Calculated properties

all-amorphous HfO2-on-InGa3Zn2O8 stack, added N atom (bonded to 2 Ga at 1.87 to 1.88 Å, 1 Zn at 2.02 Å and 1 In at 2.17 Å; 6.3 Å into the amorphous InGa3Zn2O8 from the interface) at N on O's site with added H (charge 0; 4.9 Å into the amorphous InGa3Zn2O8 from the interface) in a stack; HSE06 ΔSCF (remark: atoms' shifts narrowly missed their lab check; one small model of the interface; includes a wider rearrangement of the stack); N 1s core-electron binding energy (CEBE) relative to E_v of amorphous InGa3Zn2O8, after one-point calibration to experiment 394.53 eV
gaseous BF2(NH3), name: amminedifluoroboron; binary-encounter-Bethe (BEB) theory on G0W0 levels//ωB97X-D3(BJ) (remark: not checked against measurements); total electron-impact ionization cross section Q_ion(50 eV) 6.45 Å²; total electron-impact ionization cross section Q_ion(70 eV) 7.24 Å²; total electron-impact ionization cross section Q_ion(100 eV) 7.43 Å²; total electron-impact ionization cross section Q_ion(200 eV) 6.42 Å²; total electron-impact ionization cross section Q_ion(500 eV) 4.06 Å²; total electron-impact ionization cross section Q_ion(1000 eV) 2.54 Å²
V on Ru's site in amorphous Ru72B28, mean over sites; r²SCAN (remark: not checked against measurements; a learned potential made the glass; sites were chosen for an easy hop of the host's atom); defect-pair binding energy with a neighbouring V_Ru (positive: attractive, negative: repulsive) -0.02 eV; energy barrier for hopping into an adjacent Ru vacancy 0.62 eV
a free-standing (001) film of 7 cation layers cut from polar orthorhombic (Pca21) HfO2, polar axis c, bare, faces named by its polarization as cut; r2SCAN+rVV10 (remark: this method missed its lab check; the film left that phase as it relaxed, and what it became depends on the search); relative change in interlayer spacing from the bulk value for cation layers 3 and 4 (layer 1 at the positive face of the polarisation) 3.4 %; relative change in interlayer spacing from the bulk value for cation layers 4 and 5 (layer 1 at the positive face of the polarisation) 3.4 %; relative change in interlayer spacing from the bulk value for cation layers 6 and 7 (layer 1 at the positive face of the polarisation) 4.4 %